DFT results

Task: estimate the PBEsol result for B2AsSb [P-4m2] (+3% biaxial strain parallel to (100), zero out-of-plane strain).
Answer: average nearest-neighbour interatomic distance 2.177 angstrom, shortest bond length from Sb to its first coordination sphere 2.258 angstrom and longest Sb bond length in the first coordination shell 2.283 angstrom